r²SCAN+rVV10 predicts that a T-phase (P42/nmc) HfO2 (101) film with 6 layers of metal ions and vacuum on both sides (indexed on a 3.6 × 3.6 × 5.2 Å cell, with 2 H2O taken up on each face, doped with 2 Y for Hf and 1 O vacancy per 45 Å² cell, dopants in the outermost cation layer at the face with the lower vacuum level before doping) (remark: not checked against measurements; includes the doped film's leaving its phase) has a dopant solution energy (bixbyite Y2O3 consumed, monoclinic HfO2 formed) of -0.814 eV per Y.